monolayer SnSSe on monolayer ZrS₂, Se-Sn-S from the bottom, in AbC AbC stacking, sites lettered from the bottom, anions in capitals, strained to a common lattice; rev-vdW-DF2 (remark: not checked against measurements); valence band maximum with respect to the top-surface vacuum level -6.360 eV; conduction band edge with respect to the vacuum level above the slab -5.805 eV
parallel CdI₂-type PbCl₂ bilayer, AbC AbC stacking (sites lettered from the bottom, anions in capitals), sites lettered from the bottom, anions in capitals; DFT (LDA) (remark: not checked against measurements); valence band maximum with respect to the top-surface vacuum level -7.192 eV; conduction band edge with respect to the vacuum level above the slab -4.606 eV
α-In₂Se₃-type monolayer of AlGaSeTe₂ with Te-Al-Se-Ga-Te stacking from the bottom, the polar form is the one with its fourfold metal below, in the reversed form with its fourfold metal above, on the polar form's lattice; r2SCAN+rVV10 (remark: not checked against measurements; the polar form is unstable); valence band edge Ev at the zone centre relative to the vacuum above the top surface -4.494 eV; M-point conduction-band minimum (CBM) measured from the upper-surface vacuum level -3.459 eV
a CuInP2S6-type monolayer of CuInP2Se6, at -4% biaxial strain, relaxed from a polar start, dipole pointing down; PBEsol with spin-orbit coupling (remark: not checked against measurements; it has no polar well); valence band edge Ev at the zone centre relative to the vacuum above the top surface -4.708 eV; Γ-point CB edge position vs. top vacuum level -4.010 eV
SnS₂ under PtSSe (Se-Pt-S from the bottom), AbC AcB-stacked bilayer, sites lettered from the bottom, anions in capitals, strained to a common lattice; r2SCAN+rVV10 (remark: not checked against measurements); VBM relative to the vacuum level above (at 0.41 of the way from Γ to K) -6.653 eV; VBM weight on layer 1 from the bottom 2 %; VBM weight on layer 2 from the bottom 98 %; M-point conduction-band minimum (CBM) measured from the upper-surface vacuum level -5.832 eV; wavefunction weight on layer 1 from the bottom at the conduction band edge Ec 96 %; wavefunction weight on layer 2 from the bottom at the conduction band edge Ec 4 %
SnSSe (S-Sn-Se from the bottom) on SnS₂ bilayer in AbC BcA stacking, sites lettered from the bottom, anions in capitals, strained to a common lattice; optB86b-vdW (remark: not checked against measurements); valence band maximum with respect to the top-surface vacuum level -5.995 eV; conduction band edge with respect to the vacuum level above the slab -5.368 eV
parallel bilayer of H-WTe2 on GaS in AbbA CaC stacking, sites lettered from the bottom, anions in capitals, strained to a common lattice; rev-vdW-DF2 (remark: not checked against measurements); valence band maximum with respect to the top-surface vacuum level -4.961 eV; conduction band edge with respect to the vacuum level above the slab -3.926 eV
bilayer of GaSe-type GaInS2 (S-In-Ga-S from the bottom) on ZrS2 in AbC BccB stacking, sites lettered from the bottom, anions in capitals, strained to a common lattice; optB86b-vdW (remark: not checked against measurements); valence band maximum with respect to the top-surface vacuum level -6.200 eV; conduction band edge with respect to the vacuum level above the slab -5.038 eV